## CuNiRh [P4mm]
SevenNet-0 (machine-learned potential) results
bulk modulus: 177 GPa

## CsRbTe [F4̄3m]
AFQMC results
bulk modulus: 13 GPa

## CoInIrSc [F4̄3m]
HSE06 results
bulk modulus: 170 GPa

## Al₂O₁₁Si₃Sn [P1]
SevenNet-0+D3(BJ) (machine-learned potential) results
bulk modulus: 57 GPa

## BeMg₃Se₄ [P4̄3m]
PET-OMAD-S (machine-learned potential) results
bulk modulus: 52 GPa

## COTi₂ [I4₁/amd]
PBEsol results
bulk modulus: 244 GPa

## InIr₃Mg₂Ru₃Sn₃ [Imm2]
SevenNet-l3i5 (machine-learned potential) results
bulk modulus: 142 GPa

## PdRh₂ [Immm]
PBEsol results
bulk modulus: 263 GPa